Simulation summary

[scalar-relativistic r²SCAN] isolated system of one neutral boron atom and one neutral platinum atom, zero of energy at infinitely separated atoms, lowest electronic state obtained (remark: not checked against measurements): energy relative to the separated atoms at R = 0.5 Å = 612.7 eV, energy relative to the separated atoms at R = 0.6 Å = 345.0 eV, energy relative to the separated atoms at R = 0.7 Å = 200.6 eV
[scalar-relativistic LDA] isolated system of one neutral sodium atom and one neutral barium atom, zero of energy at infinitely separated atoms, lowest electronic state obtained (remark: not checked against measurements): energy relative to the separated atoms at R = 0.5 Å = 1142.2 eV, energy relative to the separated atoms at R = 0.6 Å = 675.6 eV, energy relative to the separated atoms at R = 0.7 Å = 413.9 eV, energy relative to the separated atoms at R = 0.8 Å = 254.6 eV, energy relative to the separated atoms at R = 0.9 Å = 160.9 eV, energy relative to the separated atoms at R = 1 Å = 106.1 eV
[scalar-relativistic CCSD(T)] isolated system of one neutral carbon atom and one neutral indium atom, zero of energy at infinitely separated atoms, lowest electronic state obtained (remark: not checked against measurements): energy relative to the separated atoms at R = 0.45 Å = 844.8 eV, energy relative to the separated atoms at R = 0.5 Å = 631.8 eV, energy relative to the separated atoms at R = 0.6 Å = 355.2 eV, energy relative to the separated atoms at R = 0.7 Å = 204.5 eV, energy relative to the separated atoms at R = 0.8 Å = 122.6 eV, energy relative to the separated atoms at R = 0.9 Å = 76.15 eV
[scalar-relativistic Hartree-Fock] isolated system of one neutral cobalt atom and one neutral tin atom, zero of energy at infinitely separated atoms, lowest electronic state obtained (remark: not checked against measurements): energy relative to the separated atoms at R = 0.3 Å = 8489.8 eV, energy relative to the separated atoms at R = 0.35 Å = 5725.2 eV, energy relative to the separated atoms at R = 0.4 Å = 3994.9 eV, energy relative to the separated atoms at R = 0.45 Å = 2886.5 eV, energy relative to the separated atoms at R = 0.5 Å = 2085.5 eV, energy relative to the separated atoms at R = 0.6 Å = 1105.6 eV
[scalar-relativistic PBE0] isolated system of one neutral manganese atom and one neutral zirconium atom, zero of energy at infinitely separated atoms, lowest electronic state obtained (remark: not checked against measurements): energy relative to the separated atoms at R = 2 Å = -0.879 eV
[scalar-relativistic ωB97M-V] an isolated pair of neutral Ru and Cd atoms, lowest electronic state found, relative to the separate atoms (remark: not checked against measurements): energy relative to the separated atoms at R = 0.8 Å = 581.7 eV, energy relative to the separated atoms at R = 0.9 Å = 352.6 eV, energy relative to the separated atoms at R = 1 Å = 223.1 eV, energy relative to the separated atoms at R = 1.1 Å = 145.4 eV, energy relative to the separated atoms at R = 1.2 Å = 95.82 eV, energy relative to the separated atoms at R = 1.3 Å = 63.13 eV
[scalar-relativistic CCSD(T)] an isolated pair of neutral Zn and Ru atoms, lowest electronic state found, relative to the separate atoms (remark: not checked against measurements): energy relative to the separated atoms at R = 0.7 Å = 590.3 eV, energy relative to the separated atoms at R = 0.8 Å = 347.5 eV, energy relative to the separated atoms at R = 0.9 Å = 214.1 eV, energy relative to the separated atoms at R = 1 Å = 134.5 eV, energy relative to the separated atoms at R = 1.1 Å = 85.11 eV, energy relative to the separated atoms at R = 1.2 Å = 54.17 eV
[scalar-relativistic Hartree-Fock] isolated system of one neutral potassium atom and one neutral titanium atom, zero of energy at infinitely separated atoms, lowest electronic state obtained (remark: not checked against measurements): energy relative to the separated atoms at R = 1.1 Å = 63.50 eV, energy relative to the separated atoms at R = 1.2 Å = 45.15 eV, energy relative to the separated atoms at R = 1.3 Å = 32.60 eV, energy relative to the separated atoms at R = 1.4 Å = 23.60 eV, energy relative to the separated atoms at R = 1.5 Å = 17.06 eV, energy relative to the separated atoms at R = 1.6 Å = 12.38 eV
[scalar-relativistic CCSD(T)] an isolated pair of neutral V and La atoms, lowest electronic state found, relative to the separate atoms (remark: not checked against measurements; less sure, as one determinant describes the pair poorly): energy relative to the separated atoms at R = 1.8 Å = 1.743 eV
[scalar-relativistic CCSD(T)] isolated system of one neutral krypton atom and one neutral palladium atom, zero of energy at infinitely separated atoms, lowest electronic state obtained (remark: not checked against measurements): energy relative to the separated atoms at R = 1.6 Å = 12.37 eV, energy relative to the separated atoms at R = 1.8 Å = 4.562 eV, energy relative to the separated atoms at R = 2 Å = 1.383 eV, energy relative to the separated atoms at R = 2.2 Å = 0.210 eV, energy relative to the separated atoms at R = 2.4 Å = -0.148 eV
[scalar-relativistic PBE0] isolated system of one neutral nickel atom and one neutral silver atom, zero of energy at infinitely separated atoms, lowest electronic state obtained (remark: not checked against measurements): energy relative to the separated atoms at R = 1.3 Å = 34.97 eV, energy relative to the separated atoms at R = 1.4 Å = 21.84 eV, energy relative to the separated atoms at R = 1.5 Å = 13.31 eV, energy relative to the separated atoms at R = 1.6 Å = 7.793 eV, energy relative to the separated atoms at R = 1.8 Å = 1.932 eV, energy relative to the separated atoms at R = 2 Å = -0.502 eV
[scalar-relativistic MP2] isolated system of one neutral beryllium atom and one neutral zinc atom, zero of energy at infinitely separated atoms, lowest electronic state obtained (remark: not checked against measurements): energy relative to the separated atoms at R = 0.8 Å = 55.93 eV, energy relative to the separated atoms at R = 0.9 Å = 36.33 eV, energy relative to the separated atoms at R = 1 Å = 24.79 eV, energy relative to the separated atoms at R = 1.1 Å = 17.40 eV, energy relative to the separated atoms at R = 1.2 Å = 12.36 eV, energy relative to the separated atoms at R = 1.3 Å = 8.852 eV